Formula  Space group  System  Method  Result  lab value
α-LiZnPO4  -  -  HSEsol  lattice constant a 17.163 Å; lattice constant b 9.696 Å; lattice constant c 17.041 Å; cell angle β 111.00 degrees  -
α-ThC2  C2/c  -  MACE-MPA-0 (a learned potential that was trained on PBE), at its own relaxed structure and not DFT's  formation energy -0.23 eV/atom  formation enthalpy = -117.2 kJ/mol, or -0.4049 eV/atom (monoclinic, 298 K)
CdI2-type MgI2  P-3m1  on the r2SCAN+rVV10 structure  RPA  cohesive energy 2.54 eV per atom  cohesive energy = 2.52 eV per atom (heats of formation)
CsCl-type RuGa  -  -  GGA-PBE  lattice constant a 3.029 Å  a = 3.01 Å (CsCl type)